Calculated properties

Task: estimate the HSE result for K₂TlInAu₄I₈ (#16) (remark: doubtful: the cell and its end members may not have kept one structure).
Answer: energy of mixing from KTlAu2I4 and KInAu2I4 in the I222 structure 0.071 meV/atom